Calculated properties

Task: estimate the r²SCAN+rVV10//rev-vdW-DF2 result for (CH3)2NNH2 on ruthenium(0001) with a Me-amd precoverage of 3.1 per nm² (1.59 nm² cell, Me-amd: N,N'-dimethylacetamidinate) (remark: the same calculation in rev-vdW-DF2 missed its lab check on clean surfaces).
Answer: adsorption energy (negative if bound) -0.62 eV

Q: What does rev-vdW-DF2 give for the reaction Mo((CH3)3CN)2(NH3)* → Mo((CH3)3CN)2(NH2)* + H* on Mo/N-terminated β-Mo2N(001) (remark: this method missed its lab check; the program warned about an electronic state)?
A: The activation barrier from the adsorbed reactant is 0.89 eV.

Task: estimate the DFT (r2SCAN) result for Ge atom migration along the coincidence-matched Rh(111)/TiN(111) heterointerface with Ti-terminated TiN (commensurate 16:13 interface supercell, rotated 13.9°, TiN strained -0.4%/-0.4%) (remark: this method missed its lab check; an idealized interface; metastable, as the host can rebuild around the defect).
Answer: segregation energy from its most stable site in bulk Rh (negative if bound) -0.09 eV

Task: estimate the transition-state theory on ωB97M-V//r²SCAN+rVV10 result for the reaction O-VOCl2* + H → O-VOCl* + HCl (ligand's removal by a hydrogen atom; following O-H* + VOCl3 → O-VOCl2* + HCl; the grafted V is bonded to one O of the surface) on hydroxylated α-cristobalite SiO2(101) with 4.9 single silanols per nm² (1.63 nm² surface cell) (remark: not checked against measurements).
Answer: log10 of the rate of crossing the barrier in s⁻¹ (from the gas at 1 Torr, per free site, 100 °C) 3.7, log10 of the rate of crossing the barrier in s⁻¹ (from the gas at 1 Torr, per free site, 200 °C) 4.3, log10 of the rate of crossing the barrier in s⁻¹ (from the gas at 1 Torr, per free site, 300 °C) 4.6 and log10 of the rate of crossing the barrier in s⁻¹ (from the gas at 1 Torr, per free site, 400 °C) 4.9

Q: What does rev-vdW-DF2 give for the band of the antisymmetric deformation of SiH3 bonded to Si (2 modes per cell) at the reacting site after the step Si2H6(g) → Si2H5* + H* (at two bonded surface atoms (bare Si and bare Ge)) on H/Si(110) (H-capped everywhere but the reacting site) (cell area 1.3 nm²) (remark: the product may have lower forms)?
A: The harmonic wavenumber (intensity-weighted mean) is 911 cm-1.

Q: What does hybrid DFT (HSE06) give for substitutional Mn on the Ga site in cubic GaP (charge 0, spin 2, about C3v symmetry, nucleus: P with 3 Ga at 2.35 to 2.37 Å and 1 Mn at 2.42 Å, 2.42 Å from the atom with the most spin)?
A: The net spin on the atom (in its Voronoi cell) is -0.186 electrons, the net s spin on the atom (in its PAW sphere) is -0.007 electrons, the net p spin on the atom (in its PAW sphere) is -0.135 electrons and the net d spin on the atom (in its PAW sphere) is 0.008 electrons.

Q: What does HSE06 on r²SCAN+rVV10 geometries give for antipolar orthorhombic Pbca Hf0.5Zr0.5O2 with a barium cation fraction of 6.25% and a compensating oxygen-vacancy concentration of 3.12% of O sites (epitaxial constraint: polar phase (111), biaxial strain -2%, orientation of lowest energy for this phase, 1 SQS, Hf15Zr15Ba2O62) (remark: not checked against measurements)?
A: The highest filled level relative to the polar Pca21 film's (aligned at the anions) is -0.12 eV and the lowest empty level relative to the polar Pca21 film's (aligned at the anions) is 0.06 eV.

Q: What does optB88-vdW//rev-vdW-DF2 give for the decomposition of adsorbed Al(Me-amd)(C2H5)2 to surface-bound Al(Me-amd)(C2H5) and C2H5 fragments over Al/Ru-terminated RuAl(110) (Me-amd: N,N'-dimethylacetamidinate) (remark: this method puts whole depositions too far uphill)?
A: The reaction energy (each species adsorbed separately) is -0.27 eV.

Q: What does RPBE give for an isolated Sn adatom on Mo(211) (remark: the same calculation in r2SCAN+rVV10 missed its lab check on barriers)?
A: The hopping diffusion barrier in the easiest direction is 0.326 eV, the hopping diffusion barrier in the second easiest direction is 1.415 eV and the barrier for exchange with a surface atom is 1.548 eV.

Q: What does DFT (r2SCAN) give for interstitial H in C-type Sc2O3 (total magnetic moment 1 μB for q = 0 and 0 μB for q = -1) (remark: one charge is never the lowest (negative U))?
A: The mass-weighted displacement ΔQ between the charge states (0/-1) is 2.33 amu^½ Å and the largest displacement of an atom between the charge states (0/-1) is 0.15 Å.

Task: estimate the DFT (r2SCAN) result for an O atom (bonded to 1 In, 1 Ga and 1 Zn; 2.88 Å from the defect) at an O vacancy holding two H (charge +2; as one H on metal and a hydroxyl; the missing O was bonded to 4 Zn; nearest metals Zn at 1.9 Å, Zn at 1.9 Å, Zn at 2.0 Å, Zn at 2.0 Å and Ga at 3.6 Å) in amorphous multicomponent oxide with In, Ga and Zn cations in a mole ratio of 5:1:6 (remark: such values missed their lab check; a learned potential made the glass).
Answer: quadrupole coupling C_Q of ¹⁷O 4.29 MHz and field-gradient asymmetry η 0.19

Task: estimate the rev-vdW-DF2 on r²SCAN+rVV10 geometries result for single Y atom on freestanding 1T-PtSe2 monolayer with two Se vacancies at nearest sites on opposite faces (remark: not checked against measurements; a trap on the path costs more to leave; leaving the opening costs more).
Answer: barrier to pass through the sheet from where it lands 0.58 eV